When a-Al₀.₉Si₀.₁O₀.₉₄N₀.₄ on 4H-SiC is calculated with dielectric-dependent PBE0 (remark: a learned potential made the glass), the calculated electronic band gap of the insulating layer is 5.611 eV.

When a-Y₀.₉Be₀.₁O₁.₄₅ on GaN is calculated with dielectric-dependent PBE0 (remark: a learned potential made the glass), the calculated electronic band gap of the insulating layer is 5.718 eV.